Simulation summary

Crystal & Symmetry & System & Method & Remark & Result \\
\hline
Nb6CS7 & #1 & pair in the close arrangement & MACE-MPA-0 (machine-learned potential) & doubtful: the cells may differ in a second way, such as a distortion that only some of them made, so their differences needn't come from the stated change & binding energy Eb of the defect pair (negative for attraction) -1.376 eV \\
SrAgZn2In(100) slab & #44 & 8.6 Å thick film & BEEF-vdW & - & WF 3.6 eV \\
CdAl4Sb4S(11-20) slab & #160 & 4.3 Å thick film & r2SCAN & - & electron affinity (EA) 3.6 eV \\
ordered ZrBr2.5Cl0.5 & #38 & neutral native zirconium interstitial, 32-atom simulation cell, with respect to the elemental phases & LDA & doubtful: it includes the strain energy of another functional's geometry & formation energy E_f 1.6 eV \\